DFT results

monoclinic P21/c Hf0.5Zr0.5O2 with 9.38% cation-site Zn doping and 4.69% of O sites vacant for charge compensation, relaxed lattice parameters and positions (zero stress), one Zr15Hf14Zn3O61 SQS, no configurational averaging by DFT-HSE06 (remark: not checked against measurements) → shortest edge length of the pseudo-cubic unit cell 5.154 Å, intermediate pseudocubic lattice constant 5.157 Å, longest pseudocubic lattice constant 5.308 Å
antipolar Pbca phase of Hf0.5Zr0.5O2 with La and Nb substituted on 12.5% and 12.5% of the cation sites, respectively, relaxed lattice parameters and positions (zero stress), one Hf12Zr12La4Nb4O64 SQS, no configurational averaging by DFT-PBEsol (remark: not checked against measurements) → shortest edge length of the pseudo-cubic unit cell 5.072 Å, intermediate pseudocubic lattice constant 5.124 Å, longest pseudocubic lattice constant 5.270 Å
monoclinic (P21/c) ZrO2 with Ce on 3.12% of the cation sites, stress-free, one quasi-random Zr31CeO64 cell by DFT-HSE06 (remark: not checked against measurements) → shortest edge length of the pseudo-cubic unit cell 5.164 Å, intermediate pseudocubic lattice constant 5.204 Å, longest pseudocubic lattice constant 5.338 Å
antipolar Pbca HfO2 doped with 12.5 cat.% Ce that successively fills adjacent cation planes perpendicular to the b axis of the polar phase, relaxed lattice, Hf28Ce4O64 simulation cell by DFT-PBEsol → shortest edge length of the pseudo-cubic unit cell 5.056 Å, intermediate pseudocubic lattice constant 5.099 Å, longest pseudocubic lattice constant 5.250 Å
monoclinic P21/c Hf0.5Zr0.5O2 with 12.5% cation-site Ga doping and 3.12% of O sites vacant for charge compensation, Hf14Zr14Ga4O62 SQS supercell, one configuration, matched to the polar phase's (111) plane at 0% biaxial strain, own lowest-energy orientation by DFT-r2SCAN (remark: not checked against measurements; the monoclinic phase is strongly distorted) → shortest edge length of the pseudo-cubic unit cell 5.074 Å, intermediate pseudocubic lattice constant 5.157 Å, longest pseudocubic lattice constant 5.396 Å
tetragonal (P42/nmc) ZrO2 with Ag on 6.25% of the cation sites and compensating vacancies on 4.69% of the O sites, stress-free, one quasi-random Zr30Ag2O61 cell by DFT-PBEsol (remark: not checked against measurements) → shortest edge length of the pseudo-cubic unit cell 5.086 Å, intermediate pseudocubic lattice constant 5.094 Å, longest pseudocubic lattice constant 5.147 Å
oxygen-deficient antipolar Pbca Hf0.5Zr0.5O2 with cation fractions of 12.5% Y and 6.25% Ce compensated by vacancies at 3.12% of the oxygen positions, relaxed lattice parameters and positions (zero stress), one Hf13Zr13Y4Ce2O62 SQS, no configurational averaging by DFT-r2SCAN → shortest edge length of the pseudo-cubic unit cell 5.111 Å, intermediate pseudocubic lattice constant 5.159 Å, longest pseudocubic lattice constant 5.281 Å
monoclinic (P21/c) HfO2 with La on 12.5% of the cation sites and F on 6.25% of the anion sites, stress-free, one quasi-random Hf28La4O60F4 cell by r2SCAN+rVV10 (remark: not checked against measurements) → shortest edge length of the pseudo-cubic unit cell 5.210 Å, intermediate pseudocubic lattice constant 5.212 Å, longest pseudocubic lattice constant 5.371 Å